Within HSE06-D3(BJ) on r²SCAN+rVV10 geometries, a parallel GaS bilayer at 50% of the interlayer displacement from AbbA BccB to AbbA CaaC stacking (with +2% biaxial strain applied, stacking notation starts at the bottom, capitals mark anions) (remark: not checked against measurements; sensitive to the layer spacing, which this method didn't relax) is found to have an energy relative to AbbA BccB stacking of 19.71 meV per unit cell.
Within rev-vdW-DF2, a bilayer of GaSe-type GaInS2 (S-Ga-In-S from the bottom) on GaSe in AbbA CaaC stacking (bottom-up stacking notation, uppercase anions, strained into a commensurate 1×1 cell) (remark: not checked against measurements; sensitive to the choice of valence shells) is found to have an energy relative to AbbA BccB stacking of 1.74 meV per unit cell and an interlayer spacing between the facing atomic planes of 3.152 Å.
Within LDA, a bilayer of GaSe-type In2SSe (S-In-In-Se from the bottom) on GaSe-type In2SSe (Se-In-In-S from the bottom) midway between AbbA BccB and AbbA CaaC stacking (site letters run upward through the stack, cations lowercase and anions uppercase) (remark: not checked against measurements) is found to have an energy relative to AbbA BccB stacking of 24.66 meV per unit cell and an interlayer spacing between the facing atomic planes of 2.922 Å.
a parallel GaSe bilayer at 50% of the interlayer displacement from AbbA BccB to AbbA CaaC stacking (with +4% biaxial strain applied, stacking notation starts at the bottom, capitals mark anions) was studied in HSE06-D3(BJ) on r²SCAN+rVV10 geometries (remark: not checked against measurements; sensitive to the layer spacing, which this method didn't relax), where its energy relative to AbbA BccB stacking equals 26.08 meV per unit cell.